Simulation summary

With GGA-PBEsol, we obtain for a neutral O interstitial in PdAu (space group R-3m) (under +0.8% of biaxial strain in the (0001) plane ({111} on the underlying cubic axes), 32-atom cell, Au-rich) (remark: doubtful) an E_form of 1.0 eV.